Crystal & Symmetry & Theory & Remark & Pugh's ratio B/G & Longitudinal elastic wave velocity (v$_{l}$) [km/s] & Transverse wave speed c$_{T}$ [km/s] & Mean sound velocity v$_{m}$ [km/s] & Debye temperature [K] & κ$_{min}$ [W/(m K)] \\
\hline
Ba6PtO5 & C2/m & r2SCAN & - & 2.33 & 3.92 & 2.05 & 2.29 & 240 & 0.55 \\
Ni$_{2}$Co$_{13}$ & P$\bar{1}$, no. 2 & r2SCAN & metallic, and in good metals electrons carry most of the heat & 2.37 & 6.00 & 3.12 & 3.49 & 467 & 1.4 \\
Sr$_{2}$Sb$_{2}$O$_{2}$Se$_{3}$ & C2/m, no. 12 & r2SCAN & - & 1.97 & 3.65 & 2.01 & 2.24 & 231 & 0.51 \\
GaNi$_{4}$Ca$_{2}$Si$_{3}$ & P$\bar{4}$m2, no. 115 & r2SCAN & metallic, and in good metals electrons carry most of the heat & 2.33 & 5.99 & 3.13 & 3.50 & 420 & 1.1 \\
Bi$_{2}$La$_{4}$Sb & I$\bar{4}$2d, no. 122 & r2SCAN+rVV10 & metallic, and in good metals electrons carry most of the heat & 1.76 & 3.37 & 1.92 & 2.13 & 196 & 0.38 \\
ScTaRu2 & P4/mmm & r2SCAN & metallic, and in good metals electrons carry most of the heat & 1.87 & 5.59 & 3.12 & 3.48 & 411 & 1.0 \\
Sc6FeCo5 & Immm & r2SCAN & metallic, and in good metals electrons carry most of the heat & 1.68 & 5.67 & 3.26 & 3.63 & 431 & 1.1 \\
NASICON-type MgTi$_{4}$P$_{6}$O$_{24}$ & - & r2SCAN & - & 1.85 & 8.06 & 4.52 & 5.03 & 645 & 1.8 \\
Cu8SiS6 & Pmn21 & r2SCAN & - & 2.79 & 4.75 & 2.34 & 2.63 & 314 & 0.85 \\
PaYGe$_{2}$O$_{8}$ & I$\bar{4}$m2, no. 119 & r2SCAN & - & 2.63 & 6.55 & 3.29 & 3.69 & 465 & 1.3 \\
Ir$_{3}$SrSi$_{2}$ & Imma, no. 74 & r2SCAN & metallic, and in good metals electrons carry most of the heat & 1.87 & 5.16 & 2.88 & 3.21 & 374 & 0.93 \\
Rh$_{6}$MnMo & P4/mmm, no. 123 & r2SCAN & metallic, and in good metals electrons carry most of the heat & 1.70 & 6.30 & 3.62 & 4.02 & 497 & 1.3 \\
KRbGeSeS$_{2}$ & C2/m, no. 12 & r2SCAN+rVV10 & - & 2.22 & 3.16 & 1.67 & 1.87 & 180 & 0.38 \\
BaLaON & Pmc21 & r2SCAN & - & 4.26 & 3.73 & 1.58 & 1.78 & 185 & 0.47 \\
CaPt2InGe & P4/nmm & r2SCAN & metallic, and in good metals electrons carry most of the heat & 5.21 & 3.62 & 1.41 & 1.60 & 175 & 0.48 \\
BiGd$_{3}$O$_{7}$ & P$\bar{1}$, no. 2 & r2SCAN & - & 2.04 & 5.39 & 2.94 & 3.28 & 401 & 1.1 \\